- orthorhombic IrGe (space group Pnma, orthorhombic), at p = 3 GPa: DFT-LDA DOS within ~0.2 eV of E_F 0.538 states/eV per atom
- trigonal ZnPt2Ge2 (space group P-3m1, trigonal): rVV10 DOS within ~0.2 eV of E_F 0.431 states/eV per atom
- cubic HgRbBr3 (space group Pm-3m, cubic): optB88-vdW volume per atom 34.8 Å3/atom
- tetragonal Ni6PtW (space group P4/mmm, tetragonal): HSEsol computed bandgap 0.00 eV
- BaIn2SnO6 (space group R-3), on the lattice of SrIn2SnO6: r2SCAN meta-GGA computed bandgap 3.13 eV
- rhombohedral InHgAsSe (space group R3m, rhombohedral), [1-100], [11-20] shear strain component = +2.25%: HSE06 hybrid DFT computed bandgap 0.17 eV
- tetragonal TaZrScO6 (space group P42nm, tetragonal): MACE-MPA-0 (machine-learned potential) formation enthalpy -3.39 eV atom⁻¹
- cubic PbRhHfLi (space group F-43m, cubic): TASK (remark: doubtful) average electron effective mass 1.92 m₀
- Sc5AgS8 (space group F-43m), +0.5% biaxial strain in the (111) plane: r2SCAN meta-GGA strain-induced change in total energy 0.354 meV per atom, mean biaxial stress (tension positive) 0.593 GPa
- tetragonal GeCO4 (space group I-4, tetragonal): G0W0+BSE binding energy of the first direct exciton 1.643 eV, excitation energy of the lowest-lying bright excitonic state 7.545 eV, absorption edge at α = 10 μm⁻¹ 7.423 eV, reflectance (589 nm) 6.878 %, refractive index at 589 nm 1.711, refractive index at 193 nm 1.990
- rhombohedral NaBrF6 (space group R-3m, rhombohedral): HSE06 hybrid DFT computed bandgap 4.94 eV
- Ti2ZnO (space group Cmcm): HSE06 hybrid DFT computed bandgap 0.00 eV
- orthorhombic ordered Ta1.5Nb1.5W2Mo2 (space group Cmmm, orthorhombic): PBEsol+DMFT computed bandgap 0.00 eV
- monoclinic Na5HF4 (space group C2/m, monoclinic), (010) plane strained biaxially by +1%: HSE06 hybrid DFT computed E_g (direct) 6.683 eV, strain-induced change in total energy 0.543 meV per atom, mean biaxial stress (tension positive) 0.893 GPa
- trigonal BiCdZnNaKSb (space group P3m1, trigonal): r2SCAN meta-GGA volume per atom 30.0 Å3/atom
- trigonal ordered Ga0.5Al0.5P0.5As0.5 (space group P3m1, trigonal), (0001) plane strained biaxially by +1.5%: DFT (PBEsol) softest optical mode frequency at q = 0 (negative if unstable) 78.00 cm⁻¹